## Ag5Se2Cl [C2/m]
mBJ results
effective mass of electrons: 0.30 m_e

## CaNbVO₆ [Cm]
WC results
calculated energy band gap: 2.56 eV

## ordered Au₄AgIn₀.₅Ga₀.₅ [C2/m], Immm ordering
DFT (PBEsol) results
a: 8.171 Å
cell length b: 8.380 Å
c lattice constant: 6.336 Å
ρ: 15.96 g/cm³
mean nearest-neighbour (NN) spacing: 2.830 Å

## LaIrSbO6 [P312]
DFT (PBEsol) results
net magnetization: 0.11 Bohr magnetons per atom

## BaAg₂MnSe₄ [I222], lattice fixed to that of BaAg₂MnS₄
DFT (PBEsol) results
near-Fermi-level density of states (DOS, window half-width ≈ 0.2 eV): 0.305 states/eV per atom
spin polarization around the Fermi energy: 67.68 %
largest single-site spin moment (m_max): 2.996 μB

## Pt2Ag5Au5 [Pmmm]
revTPSS results
near-Fermi-level density of states (DOS, window half-width ≈ 0.4 eV): 0.376 states/eV per atom

## W2MoSe6 [P-6m2], at 1 GPa
DD-RSH-CAM results
calculated minimum direct band gap: 1.785 eV

## C13H17F2N5O2Pt [P-1]
r²SCAN+D3(BJ) results
average volume per atom: 9.3 Å3/atom

## MnFe₂Pt₂Pd₅ [P4/mmm]
DFT (PBEsol) results
average volume per atom: 14.0 Å3/atom

## Mn₅HgS₄Se₂ [P3m1], lattice fixed to that of Cd₅HgS₄Se₂
DFT (PBEsol) results
net magnetization: 2.08 Bohr magnetons per atom

## HfZrTiS₆ [Cm]
rev-vdW-DF2 results
harmonic average of the effective mass of holes over crystal directions: 0.624 m_e

## MnFe₅Ga₄ [P4/mmm]
hybrid DFT (HSE06) results
remark: doubtful: it relaxed to a cell whose proportions differ from the given one's by over 8%
net magnetization: 1.86 Bohr magnetons per atom